Calculated properties

[r²SCAN] A15 Mo3Os [Pm-3n], (321) surface: work function = 4.3 eV